DFT results

ordered Cs$_{0.5}$Rb$_{0.5}$ZnSb (P-3m1) was studied in DFT-PBEsol, where its formation energy equals -0.4 eV per atom.
Within DFT (LDA), Co$_4$AsP$_3$SeS$_3$ (R3) (remark: doubtful: it includes the strain energy of another functional's geometry) is found to have a formation energy of -0.7 eV per atom.